First-principles data

Compound & System & Functional & Remark & Core-level Na 1s binding-energy shift (relative to Na on Zn's site at charge -1) [eV] & Initial-state part of the Na 1s shift (relative to Na on Zn's site at charge -1) [eV] & Final-state (screening) part of the Na 1s shift (relative to Na on Zn's site at charge -1) [eV] \\
\hline
zinc-blende ZnS & complex of Na on the Zn site and a S-site vacancy, charge -1, atom: Na with 3 S at 2.63 Å and 3 Zn at 3.15 to 3.16 Å, part of the defect & r2SCAN ΔSCF & such values missed their lab check, which had only other elements & 0.84 & 0.91 & -0.07 \\